First-principles data

La2ScSn2 in #127 | r2SCAN meta-GGA | states at the Fermi level per eV per atom of its element (La 5d): 0.62 | states at the Fermi level per eV per atom of its element (La 4f): 0.061 | states at the Fermi level per eV per atom of its element (Sc 3d): 0.88 | states at the Fermi level per eV per atom of its element (Sn 5s): 0.009 | states at the Fermi level per eV per atom of its element (Sn 5p): 0.20
K2SrInAs2 in Pmc21 | r2SCAN+rVV10 | states at the Fermi level per eV per atom of its element (Sr 4d): 0.13 | states at the Fermi level per eV per atom of its element (In 5s): 0.18 | states at the Fermi level per eV per atom of its element (In 5p): 0.25 | states at the Fermi level per eV per atom of its element (As 4s): 0.018 | states at the Fermi level per eV per atom of its element (As 4p): 0.24
Sc13Zr3 in #38 | r2SCAN meta-GGA | states at the Fermi level per eV per atom of its element (Sc 3d): 0.68 | states at the Fermi level per eV per atom of its element (Zr 4d): 0.85
MnAgZn2 in #123 | r2SCAN meta-GGA | states at the Fermi level per eV per atom of its element (Mn 3d): 0.51 | states at the Fermi level per eV per atom of its element (Ag 4d): 0.036 | states at the Fermi level per eV per atom of its element (Zn 3d): 0.008
Mg4AuIn in Pmmm | r2SCAN meta-GGA | states at the Fermi level per eV per atom of its element (Au 5d): 0.026 | states at the Fermi level per eV per atom of its element (In 5s): 0.051 | states at the Fermi level per eV per atom of its element (In 5p): 0.74
PdIr2F9 in #150 | r2SCAN meta-GGA | states at the Fermi level per eV per atom of its element (Pd 4d): 0.24 | states at the Fermi level per eV per atom of its element (Ir 5d): 1.44 | states at the Fermi level per eV per atom of its element (F 2p): 0.13
MnNiRh6 in #123 | r2SCAN meta-GGA | states at the Fermi level per eV per atom of its element (Mn 3d): 0.52 | states at the Fermi level per eV per atom of its element (Ni 3d): 1.10 | states at the Fermi level per eV per atom of its element (Rh 4d): 1.23
Ti3VSe6 in R-3 | r2SCAN meta-GGA | states at the Fermi level per eV per atom of its element (Ti 3d): 1.31 | states at the Fermi level per eV per atom of its element (V 3d): 0.20 | states at the Fermi level per eV per atom of its element (Se 4p): 0.074
RbCuBr3 in #139 | r2SCAN+U+rVV10 | states at the Fermi level per eV per atom of its element (Cu 3d): 0.12 | states at the Fermi level per eV per atom of its element (Br 4p): 0.088
CrNi4 in #87 | r2SCAN meta-GGA | states at the Fermi level per eV per atom of its element (Cr 3d): 1.14 | states at the Fermi level per eV per atom of its element (Ni 3d): 1.32
ScCu2P2 in #164 | r2SCAN meta-GGA | states at the Fermi level per eV per atom of its element (Sc 3d): 0.31 | states at the Fermi level per eV per atom of its element (Cu 3d): 0.27 | states at the Fermi level per eV per atom of its element (P 3p): 0.52
Y6PdTe5 in C2/m | r2SCAN+rVV10 | states at the Fermi level per eV per atom of its element (Pd 4d): 0.077 | states at the Fermi level per eV per atom of its element (Y 4d): 0.49 | states at the Fermi level per eV per atom of its element (Te 5s): 0.003 | states at the Fermi level per eV per atom of its element (Te 5p): 0.058
Ba2PtCuAl4 in #38 | r2SCAN meta-GGA | states at the Fermi level per eV per atom of its element (Ba 5d): 0.66 | states at the Fermi level per eV per atom of its element (Pt 5d): 0.22 | states at the Fermi level per eV per atom of its element (Cu 3d): 0.088 | states at the Fermi level per eV per atom of its element (Al 3p): 0.46
VPd2Au5 in #55 | r2SCAN meta-GGA | states at the Fermi level per eV per atom of its element (V 3d): 0.89 | states at the Fermi level per eV per atom of its element (Pd 4d): 0.21 | states at the Fermi level per eV per atom of its element (Au 5d): 0.081
Ti3IrAl2C in #227 | r2SCAN meta-GGA | states at the Fermi level per eV per atom of its element (Ti 3d): 1.02 | states at the Fermi level per eV per atom of its element (Ir 5d): 0.24 | states at the Fermi level per eV per atom of its element (Al 3p): 0.22 | states at the Fermi level per eV per atom of its element (C 2p): 0.056
TiTa2Be9 in #166 | r2SCAN meta-GGA | states at the Fermi level per eV per atom of its element (Ti 3d): 1.10 | states at the Fermi level per eV per atom of its element (Ta 5d): 0.71
Sc4Ag in #139 | r2SCAN meta-GGA | states at the Fermi level per eV per atom of its element (Sc 3d): 0.80 | states at the Fermi level per eV per atom of its element (Ag 4d): 0.057
Rh3Bi2Te2 in #14 | r2SCAN meta-GGA | states at the Fermi level per eV per atom of its element (Rh 4d): 0.93 | states at the Fermi level per eV per atom of its element (Bi 6s): 0.076 | states at the Fermi level per eV per atom of its element (Bi 6p): 0.48 | states at the Fermi level per eV per atom of its element (Te 5s): 0.064 | states at the Fermi level per eV per atom of its element (Te 5p): 0.56
Ti3CoN in #63 | r2SCAN meta-GGA | states at the Fermi level per eV per atom of its element (Ti 3d): 0.49 | states at the Fermi level per eV per atom of its element (Co 3d): 0.44 | states at the Fermi level per eV per atom of its element (N 2p): 0.027
Nb5P3 in #62 | r2SCAN meta-GGA | states at the Fermi level per eV per atom of its element (Nb 4d): 0.72 | states at the Fermi level per eV per atom of its element (P 3p): 0.091
Sr6MgIn in #139 | r2SCAN meta-GGA | states at the Fermi level per eV per atom of its element (Sr 4d): 0.61 | states at the Fermi level per eV per atom of its element (In 5s): 0.031 | states at the Fermi level per eV per atom of its element (In 5p): 0.74
TiCuIn in Cmcm | r2SCAN meta-GGA | states at the Fermi level per eV per atom of its element (Ti 3d): 1.01 | states at the Fermi level per eV per atom of its element (Cu 3d): 0.080 | states at the Fermi level per eV per atom of its element (In 5s): 0.017 | states at the Fermi level per eV per atom of its element (In 5p): 0.18
LaY3Al2 in #26 | r2SCAN meta-GGA | states at the Fermi level per eV per atom of its element (La 5d): 1.29 | states at the Fermi level per eV per atom of its element (La 4f): 0.12 | states at the Fermi level per eV per atom of its element (Y 4d): 0.84 | states at the Fermi level per eV per atom of its element (Al 3p): 0.36
Ti2FeRh5 in #55 | r2SCAN meta-GGA | states at the Fermi level per eV per atom of its element (Ti 3d): 0.43 | states at the Fermi level per eV per atom of its element (Fe 3d): 0.43 | states at the Fermi level per eV per atom of its element (Rh 4d): 0.58
Ti2Ni2Pt in #127 | r2SCAN meta-GGA | states at the Fermi level per eV per atom of its element (Ti 3d): 0.75 | states at the Fermi level per eV per atom of its element (Ni 3d): 0.30 | states at the Fermi level per eV per atom of its element (Pt 5d): 0.13
InSbSe2 in #166 | r2SCAN+rVV10 | states at the Fermi level per eV per atom of its element (In 5s): 0.027 | states at the Fermi level per eV per atom of its element (In 5p): 0.021 | states at the Fermi level per eV per atom of its element (Sb 5s): 0.005 | states at the Fermi level per eV per atom of its element (Sb 5p): 0.053 | states at the Fermi level per eV per atom of its element (Se 4p): 0.025
Ti3Ni4Zn2 in P-3m1 | r2SCAN meta-GGA | states at the Fermi level per eV per atom of its element (Ti 3d): 0.98 | states at the Fermi level per eV per atom of its element (Ni 3d): 0.59 | states at the Fermi level per eV per atom of its element (Zn 3d): 0.011
MnPt5Sb in P4/mmm | r2SCAN meta-GGA | states at the Fermi level per eV per atom of its element (Mn 3d): 0.19 | states at the Fermi level per eV per atom of its element (Pt 5d): 0.39 | states at the Fermi level per eV per atom of its element (Sb 5s): 0.046 | states at the Fermi level per eV per atom of its element (Sb 5p): 0.28
Sc2AgAu2 in P4/mbm | r2SCAN meta-GGA | states at the Fermi level per eV per atom of its element (Sc 3d): 0.85 | states at the Fermi level per eV per atom of its element (Ag 4d): 0.040 | states at the Fermi level per eV per atom of its element (Au 5d): 0.056
LaPtSb in #194 | r2SCAN+rVV10 | states at the Fermi level per eV per atom of its element (La 5d): 0.40 | states at the Fermi level per eV per atom of its element (La 4f): 0.034 | states at the Fermi level per eV per atom of its element (Pt 5d): 0.049 | states at the Fermi level per eV per atom of its element (Sb 5s): 0.006 | states at the Fermi level per eV per atom of its element (Sb 5p): 0.088
Sc4NiAu3 in #123 | r2SCAN meta-GGA | states at the Fermi level per eV per atom of its element (Sc 3d): 0.71 | states at the Fermi level per eV per atom of its element (Ni 3d): 0.52 | states at the Fermi level per eV per atom of its element (Au 5d): 0.095
Y3Sn2Si2 in C2/m | r2SCAN meta-GGA | states at the Fermi level per eV per atom of its element (Y 4d): 0.64 | states at the Fermi level per eV per atom of its element (Sn 5s): 0.014 | states at the Fermi level per eV per atom of its element (Sn 5p): 0.24 | states at the Fermi level per eV per atom of its element (Si 3p): 0.15